With HSE06 hybrid DFT, we obtain for technetium incorporated on the aluminum sublattice (TcAl) in 2H-AlN (charge -2, spin 2, about Cs symmetry, nucleus: Al with 4 N at 1.87 to 1.90 Å, 5.09 Å from the atom with the most spin, mean of 2 alike) (remark: the isotropic part lacks core polarization) an a_iso(²⁷Al) of 3.95 MHz and an axial part b of the aluminum-27 hyperfine interaction (A∥ = A_iso + 2b) of 0.34 MHz.

With HSE06 hybrid DFT, we obtain for the complex formed by calcium incorporated on the aluminum sublattice and germanium incorporated on the aluminum sublattice (CaAl–GeAl) in alpha-Al2O3 (R-3c) (charge +1, spin 1/2, about C1 symmetry, nucleus: Al with 6 O at 1.80 to 2.01 Å, 1.99 Å from the atom with the most spin) (remark: the isotropic part lacks core polarization) an a_iso(²⁷Al) of -15.3 MHz and an axial part b of the aluminum-27 hyperfine interaction (A∥ = A_iso + 2b) of 0.57 MHz.